Computed values

CaNi₂GeN (space group Cmcm) by DFT (r2SCAN) → distance between the nearest nickel and nitrogen atoms 1.80 Å, distance between the nearest nickel and germanium atoms 2.38 Å, distance between the nearest calcium and nitrogen atoms 2.51 Å
BaPd₂Ga (space group Pmmn) by DFT (r2SCAN) → distance between the nearest palladium and gallium atoms 2.58 Å, distance between the nearest barium and palladium atoms 3.28 Å